Relaxed structures from a DFT study of a single Al adatom on Si(100)-(2×1), with one OH and one H on each dimer, and every OH on the same side of the row

They can include metastable forms and reference structures, such as a clean host or a free molecule. Learned potentials proposed many of the starting structures, and made any amorphous part.

A clean slab (H24O4Si56), relaxed in r2SCAN+rVV10 with the first 32 atoms held:
84
Lattice="10.8715 0 0 0 10.8715 0 0 0 26.5" pbc="T T F"
H 0.806 0.806 2.005
H 6.239 0.804 2
H 1.912 1.912 2.005
H 7.35 1.914 2
H 3.524 3.524 2.005
H 8.957 3.522 2
H 4.63 4.63 2.005
H 10.068 4.632 2
H 0.804 6.239 2
H 6.242 6.242 2.005
H 7.348 7.348 2.005
H 1.914 7.35 2
H 3.522 8.957 2
H 8.959 8.959 2.005
H 4.632 10.068 2
H 10.066 10.066 2.005
Si 0 0 2.928
Si 5.436 0 2.928
Si 2.718 2.718 2.928
Si 8.154 2.718 2.928
Si 0 5.436 2.928
Si 5.436 5.436 2.928
Si 2.718 8.154 2.928
Si 8.154 8.154 2.928
Si 4.077 1.359 4.287
Si 9.513 1.359 4.287
Si 1.359 4.077 4.287
Si 6.795 4.077 4.287
Si 4.077 6.795 4.287
Si 9.513 6.795 4.287
Si 1.359 9.513 4.287
Si 6.795 9.513 4.287
Si 8.131 0.023 5.643
Si 5.457 2.696 5.643
Si 10.849 2.741 5.643
Si 8.175 5.414 5.643
Si 2.695 5.458 5.643
Si 0.021 8.132 5.643
Si 5.413 8.176 5.643
Si 2.739 10.85 5.643
Si 1.357 1.358 6.922
Si 4.075 4.076 6.922
Si 6.793 6.794 6.922
Si 9.511 9.512 6.922
Si 6.795 1.36 7.079
Si 9.513 4.078 7.079
Si 1.359 6.796 7.079
Si 4.077 9.514 7.079
Si 2.727 2.706 8.241
Si 5.445 5.424 8.241
Si 8.162 8.142 8.241
Si 0.009 10.86 8.241
Si 8.158 2.716 8.476
Si 0.004 5.433 8.476
Si 2.722 8.151 8.476
Si 5.44 10.869 8.476
Si 9.583 1.279 9.72
Si 4.014 1.423 9.731
Si 1.43 3.997 9.72
Si 6.732 4.141 9.731
Si 4.147 6.715 9.72
Si 9.45 6.859 9.731
Si 6.865 9.433 9.72
Si 1.296 9.577 9.731
Si 2.219 0.502 10.941
Si 0.496 2.206 10.944
Si 4.936 3.22 10.941
Si 3.214 4.924 10.944
Si 7.654 5.938 10.941
Si 5.932 7.642 10.944
Si 10.372 8.655 10.941
Si 8.65 10.36 10.944
H 2.581 0.137 12.344
H 5.299 2.855 12.344
H 8.017 5.573 12.344
H 10.735 8.291 12.344
O 10.838 2.591 12.476
O 2.685 5.309 12.476
O 5.403 8.027 12.476
O 8.12 10.745 12.476
H 8.664 0.499 12.964
H 0.511 3.217 12.964
H 3.229 5.935 12.964
H 5.946 8.653 12.964

A clean slab (H24O4Si56), relaxed in rev-vdW-DF2 with the first 32 atoms held:
84
Lattice="10.8715 0 0 0 10.8715 0 0 0 26.5" pbc="T T F"
H 0.806 0.806 2.005
H 6.239 0.804 2
H 1.912 1.912 2.005
H 7.35 1.914 2
H 3.524 3.524 2.005
H 8.957 3.522 2
H 4.63 4.63 2.005
H 10.068 4.632 2
H 0.804 6.239 2
H 6.242 6.242 2.005
H 7.348 7.348 2.005
H 1.914 7.35 2
H 3.522 8.957 2
H 8.959 8.959 2.005
H 4.632 10.068 2
H 10.066 10.066 2.005
Si 0 0 2.928
Si 5.436 0 2.928
Si 2.718 2.718 2.928
Si 8.154 2.718 2.928
Si 0 5.436 2.928
Si 5.436 5.436 2.928
Si 2.718 8.154 2.928
Si 8.154 8.154 2.928
Si 4.077 1.359 4.287
Si 9.513 1.359 4.287
Si 1.359 4.077 4.287
Si 6.795 4.077 4.287
Si 4.077 6.795 4.287
Si 9.513 6.795 4.287
Si 1.359 9.513 4.287
Si 6.795 9.513 4.287
Si 8.131 0.022 5.653
Si 5.456 2.697 5.653
Si 10.849 2.74 5.653
Si 8.174 5.415 5.653
Si 2.696 5.458 5.653
Si 0.021 8.133 5.653
Si 5.413 8.176 5.653
Si 2.739 10.851 5.653
Si 1.357 1.358 6.942
Si 4.075 4.076 6.942
Si 6.793 6.794 6.942
Si 9.511 9.512 6.942
Si 6.795 1.36 7.095
Si 9.513 4.078 7.095
Si 1.359 6.796 7.095
Si 4.077 9.514 7.095
Si 2.727 2.705 8.271
Si 5.445 5.423 8.271
Si 8.163 8.141 8.271
Si 0.009 10.859 8.271
Si 8.158 2.716 8.501
Si 0.004 5.434 8.501
Si 2.722 8.152 8.501
Si 5.44 10.869 8.501
Si 9.581 1.28 9.755
Si 4.016 1.421 9.768
Si 1.427 3.998 9.755
Si 6.734 4.139 9.768
Si 4.145 6.716 9.755
Si 9.452 6.857 9.768
Si 6.863 9.434 9.755
Si 1.298 9.575 9.768
Si 2.221 0.499 10.988
Si 0.493 2.208 10.987
Si 4.939 3.217 10.988
Si 3.211 4.926 10.987
Si 7.657 5.935 10.988
Si 5.929 7.644 10.987
Si 10.375 8.652 10.988
Si 8.647 10.362 10.987
H 2.593 0.127 12.398
H 5.311 2.845 12.398
H 8.029 5.562 12.398
H 10.746 8.28 12.398
O 10.815 2.599 12.528
O 2.661 5.317 12.528
O 5.379 8.035 12.528
O 8.097 10.753 12.528
H 8.644 0.515 13.023
H 0.491 3.233 13.023
H 3.209 5.951 13.023
H 5.927 8.669 13.023

A clean slab (H24O4Si56), relaxed in PBEsol with the first 32 atoms held:
84
Lattice="10.8715 0 0 0 10.8715 0 0 0 26.5" pbc="T T F"
H 0.806 0.806 2.005
H 6.239 0.804 2
H 1.912 1.912 2.005
H 7.35 1.914 2
H 3.524 3.524 2.005
H 8.957 3.522 2
H 4.63 4.63 2.005
H 10.068 4.632 2
H 0.804 6.239 2
H 6.242 6.242 2.005
H 7.348 7.348 2.005
H 1.914 7.35 2
H 3.522 8.957 2
H 8.959 8.959 2.005
H 4.632 10.068 2
H 10.066 10.066 2.005
Si 0 0 2.928
Si 5.436 0 2.928
Si 2.718 2.718 2.928
Si 8.154 2.718 2.928
Si 0 5.436 2.928
Si 5.436 5.436 2.928
Si 2.718 8.154 2.928
Si 8.154 8.154 2.928
Si 4.077 1.359 4.287
Si 9.513 1.359 4.287
Si 1.359 4.077 4.287
Si 6.795 4.077 4.287
Si 4.077 6.795 4.287
Si 9.513 6.795 4.287
Si 1.359 9.513 4.287
Si 6.795 9.513 4.287
Si 8.13 0.024 5.639
Si 5.458 2.696 5.64
Si 10.848 2.742 5.639
Si 8.176 5.414 5.64
Si 2.694 5.46 5.639
Si 0.022 8.132 5.64
Si 5.412 8.178 5.639
Si 2.74 10.85 5.64
Si 1.357 1.36 6.915
Si 4.074 4.078 6.915
Si 6.792 6.795 6.915
Si 9.51 9.513 6.915
Si 6.795 1.359 7.072
Si 9.513 4.077 7.072
Si 1.36 6.795 7.072
Si 4.077 9.513 7.072
Si 2.729 2.705 8.234
Si 5.447 5.423 8.234
Si 8.165 8.141 8.234
Si 0.011 10.859 8.234
Si 8.16 2.712 8.465
Si 0.007 5.43 8.465
Si 2.725 8.148 8.465
Si 5.442 10.866 8.465
Si 9.582 1.276 9.708
Si 4.017 1.419 9.714
Si 1.428 3.994 9.708
Si 6.735 4.137 9.714
Si 4.146 6.712 9.708
Si 9.453 6.855 9.714
Si 6.864 9.43 9.708
Si 1.3 9.573 9.714
Si 2.218 0.501 10.915
Si 0.5 2.198 10.926
Si 4.936 3.219 10.915
Si 3.218 4.916 10.926
Si 7.653 5.937 10.915
Si 5.936 7.634 10.926
Si 10.371 8.655 10.915
Si 8.653 10.352 10.926
H 2.579 0.138 12.332
H 5.297 2.856 12.332
H 8.015 5.574 12.332
H 10.733 8.291 12.332
O 10.85 2.577 12.471
O 2.696 5.295 12.471
O 5.414 8.013 12.471
O 8.132 10.731 12.471
H 8.694 0.492 12.95
H 0.54 3.21 12.95
H 3.258 5.928 12.95
H 5.976 8.646 12.95
